{"compound": "Bi2Ca2CsK", "space_group": "P4mm, No. 99", "method": "r2SCAN+rVV10", "me* in the ab plane [m_0]": 0.19, "electron effective mass along c [m_0]": 0.26}
{"compound": "LiO2V", "space_group": "C2/m, No. 12", "method": "r2SCAN+U shifted to the HSE06 gap", "long-wavelength refractive index": 2.14, "clamped-ion dielectric permittivity ε(∞)": 4.57, "real part of the complex refractive index at 589 nm": 2.27, "long-wavelength Δn": 0.433, "optical anisotropy Δn (589 nm)": 0.650, "absorption threshold for vertical transitions at α = 1 μm⁻¹ [eV]": 3.01}